Calculations on rhombohedral cesium vanadium fluoride Cs$_6$VF$_{12}$ [R-3] with HSE06 yield a sizes of the largest moments within atomic spheres (F) of 0.15 μB.
Calculations on CaY2ZrN4 [P2/m] with HSE06 yield a theoretical least direct gap of 0.44 eV, a theoretical band gap with spin-orbit coupling of 0.43 eV and a theoretical least direct gap with spin-orbit coupling of 0.43 eV.
Calculations on orthorhombic La-Pt-In compound La$_3$Pt$_4$In$_4$ [Immm] with r2SCAN yield a volume of 23.3 Å³/atom.
Calculations on Hf2CTe [P63/mmc] with r2SCAN yield a field gradient Vzz (Te) of 14.0 ×10²¹ V/m² and a field gradient's asymmetry (Te) of 0.00.
Calculations on YNiCu2Ga4 [R-3m] with r2SCAN yield a colour CIELAB (L*) of 77, a colour CIELAB (a*) of -3, a colour CIELAB (b*) of -2 and a colour CIELAB (C*) of 3.
Calculations on hexagonal La-Au-In compound LaAuIn [P-62m] with r2SCAN yield a formation energy of -0.87 eV/atom.
Calculations on orthorhombic Zr-Ta-In compound Zr$_6$TaIn$_5$ [Cmmm] with r2SCAN yield a permittivity at 633 nm (ε1) of 3.5 and a permittivity at 633 nm (ε2) of 21.
With r2SCAN, we obtain for orthorhombic barium strontium copper germanide BaSrCuGe$_3$ [Fmmm] a states at the Fermi level of 0.15 per eV per atom.
Calculations on La4SiTe3 [I4/mmm] with r2SCAN+rVV10 yield a reflectance (450 nm) of 27 %, a reflectance (550 nm) of 30 %, a reflectance (633 nm) of 30 % and a reflectance (650 nm) of 30 %.
With r2SCAN, we obtain for Nb5Pd [Cmmm] an elastic constant (C44) of 56.5 GPa, an elastic constant (C55) of 44.8 GPa and an elastic constant (C66) of 81.7 GPa.
In the lab, MgAl2O4 (Fd-3m) shows a shear modulus of 108 GPa, a Young's modulus of 238 GPa (spinel, ceramic, 5% porosity), a Poisson's ratio of 0.26 (spinel, polycrystal), a density of 3.55 g/cm³ (spinel) and a bulk modulus of 195 GPa (spinel, 298 K). Calculations on normal spinel magnesium aluminate with r2SCAN yield a shear modulus of 107 GPa, a Young's modulus of 272 GPa, a Poisson ratio of 0.27, a density of 3.58 g/cm³, a hydrostatic bulk modulus of 201 GPa and a universal anisotropy index of 1.1.
With r2SCAN, we obtain for orthorhombic AsK$_2$Li$_4$P [Pmm2] a r2SCAN gap without the coupling of 1.30 eV.
With r2SCAN, we obtain for TiSi [Cmcm] a nearest neighbours (Si–Si) of 2.37 Å and a nearest neighbours (Ti–Si) of 2.56 Å.
When CuAl (C2/m) is measured, the formation enthalpy is -9.8 kcal/mol (298 K). With r2SCAN, we obtain for orthorhombic Cu-Al compound CuAl [Cmcm] a formation energy of -0.18 eV/atom.
Calculations on BaSrCu4V4O16 [I-42d] with r2SCAN shifted to the HSE06 gap yield a refractive index at long wavelengths of 2.07, an electronic permittivity of 4.28, a refractive index at 589 nm of 2.13, a birefringence at long wavelengths of 0.004, a birefringence at 589 nm of 0.001 and a Abbe number of 24.
With r2SCAN, we obtain for hexagonal AuC$_2$SbSc$_4$ [P-6m2] a states at the Fermi level per eV per atom of its element (Sc 3d) of 0.46, a states at the Fermi level per eV per atom of its element (Au 5d) of 0.045, a states at the Fermi level per eV per atom of its element (C 2p) of 0.060, a states at the Fermi level per eV per atom of its element (Sb 5s) of 0.012 and a states at the Fermi level per eV per atom of its element (Sb 5p) of 0.31.
With r2SCAN, we obtain for CaAg3 [R-3m] a unscreened plasma energy of free electrons of 4.89 eV, a least unscreened plasma energy over polarisations of 4.76 eV, a lowest plasmon of 8.66 eV, a plasmonic quality −ε1/ε2 at 633 nm of 3.1, a sunlight absorbed by an opaque piece of 17 % and a daylight through a 10 nm film of 54 %.
With r2SCAN, we obtain for orthorhombic K-Au-Sn compound KAu$_3$Sn$_3$ [Pmmn] a unscreened plasma energy of free electrons of 4.25 eV, a least unscreened plasma energy over polarisations of 3.71 eV, a lowest plasmon of 11.21 eV, a plasmonic quality −ε1/ε2 at 633 nm of 0.44, a sunlight absorbed by an opaque piece of 35 % and a daylight through a 10 nm film of 21 %.
With r2SCAN+rVV10, we obtain for tetragonal barium silver bismuth antimonide Ba$_2$Ag$_4$Bi$_3$Sb [P-4m2] a states at the Fermi level of 0.34 per eV per atom.
Calculations on cubic Ti-Zn-Bi compound Ti$_6$ZnBi [Pm-3] with r2SCAN (remark: metallic, and in good metals electrons carry most of the heat) yield a bulk over shear modulus of 2.00, a longitudinal sound speed of 5.08 km/s, a transverse sound speed of 2.78 km/s, a mean sound speed of 3.10 km/s, a Debye temperature of 355 K and a minimum lattice thermal conductivity of 0.88 W/(m K).
With r2SCAN+U, we obtain for Ba2VF8 [C2/m] an energy above hull of 24 meV/atom and a density of 4.67 g/cm³.
Calculations on Ca2N [Fd-3m] with r2SCAN yield a states at the Fermi level of 0.060 per eV per atom.
Calculations on Ti3CuC [Pm-3m] with r2SCAN yield a volume of 14.0 Å³/atom.
Calculations on V2CuGa [Pmmm] with r2SCAN yield a largest spin moment within a sphere of 1.39 μB.
With r2SCAN, we obtain for monoclinic CaGeO$_5$Sn [C2/c] (remark: elastically unstable) a density of 5.03 g/cm³.
With r2SCAN, we obtain for Cu5Au6Zn [P2/m] a resistivity times mean free path along worst axis of 9.36 ×10⁻¹⁶ Ω m².
With r2SCAN, we obtain for tetragonal Y-Mg-Ag compound Y$_4$Mg$_3$Ag [P4/mmm] a colour CIELAB (L*) of 77, a colour CIELAB (a*) of 1, a colour CIELAB (b*) of 3 and a colour CIELAB (C*) of 3.
Calculations on tetragonal Cr-Co-Zn compound CrCo$_2$Zn [P4/mmm] with r2SCAN yield a mean Bader charge (Cr) of 0.63 e, a mean Bader charge (Co) of -0.37 e and a mean Bader charge (Zn) of 0.10 e.
With HSE06, we obtain for monoclinic LiMoO$_{11}$P$_2$W [Cm] a theoretical least direct gap of 2.70 eV.
With r2SCAN, we obtain for orthorhombic Y-Pd-Cu compound YPd$_6$Cu$_5$ [Cmmm] a nearest neighbours (Pd–Cu) of 2.56 Å and a nearest neighbours (Y–Pd) of 2.77 Å.
With r2SCAN, we obtain for tetragonal Sc-Ti-Co-Ru compound ScTiCoRu [P4mm] a mean interband ε2 from 800 to 2500 nm of 28.
With r2SCAN+rVV10, we obtain for trigonal F$_6$H$_8$N$_2$Re [P-3m1] a sizes of spin moments (with spin-orbit coupling, Re) of 1.44 μB.